BaPbF6 [R-3m]
functional: DFT-HSE06
computed bandgap energy: 5.3 eV

AuAl [C2/m]
functional: DFT-r2SCAN
E_form: -0.4 eV per atom
measured: AuAl (phase not stated): formation enthalpy = -77.4 kJ/mol (assumed ordered)

B-Nb2O5, ion: Cu, by: interstitial, directions: 1
functional: a search for hops corrected in HSE06 (with a learned potential, which alone relaxed some or all structures)
copper interstitial migration energy along the most favorable pathway (HSE06): 1.32 eV

CuNbSe2 [Pnnm], compare: mixture
functional: RPBE against the same mixture relaxed again
RPBE energy relative to the mixture of competing phases: 69 meV/atom